Compound	Space group	System	Functional	Remark	Result	observed
ordered GaP0.6Sb0.4	R3m, no. 160	-0.8% uniaxial strain along [11-20]	HISS	-	theoretical band gap 0.8 eV	-
YMoN3	Ama2	-0.75% biaxial strain in the (010) plane	DFT-r2SCAN	without LO-TO splitting	highest phonon wavenumber at q = 0 (without LO–TO splitting) 935 1/cm	-
SnSi4C5	P3m1	-	PET-MAD-S 1.6 (machine-learned potential)	-	atomic volume 11 A^3/atom	-
ordered Cs1.5Rb0.5AuSb	Pm, no. 6	-	vdW-DF-cx	doubtful: it includes the strain energy of another functional's geometry	formation enthalpy -0.5 eV atom⁻¹	-
ordered MgS0.8Se0.2	I4/mmm, no. 139	-	HISS	-	atomic volume 18 A^3/atom	-
In4AlN2As3	R3m	on the lattice of Ga4AlN2As3	DFT-r2SCAN	-	lowest optical phonon frequency at Γ (imaginary shown as negative) -45.77 1/cm	-
SiGeN2O	P21	-	DFT-PBEsol	-	ε(0) 7	-
AlB2-type niobium diboride	-	-	DFT-r2SCAN	-	a-axis length 3.103 Å; c 3.322 Å; D_calc 6.867 g/cc; avg. NN distance rNN 2.009 Å	a = 3.086, c = 3.306 Å (AlB2 type, X-ray diffraction), density 6.98 g/cm³ (hexagonal)
BiSb3S4Te2	Cm, no. 8	+2% uniaxial strain along [010]	HSE06+D3(BJ)	-	theoretical smallest valence-to-conduction band gap at the same k-point 0.924 eV	-
ordered Cs0.75K0.25LiO	P1, no. 1	-	SevenNet-l3i5 (machine-learned potential)	-	GH 5.14 GPa; modulus of elasticity (Hill average) 13.87 GPa; ν_VRH 0.349; vL (polycrystal) 2.794 km s⁻¹; S-wave velocity of the polycrystalline material 1.345 km s⁻¹; Debye temperature from elastic wave velocities 152.3 K	-
ordered Cd0.25Hg0.25Zn0.5S	P3m1, no. 156	-	DFT-PBEsol	-	theoretical band gap 0.7 eV	-
AlB2P2Sb	P3m1	-	DFT-PBEsol	-	atomic volume 17 A^3/atom	-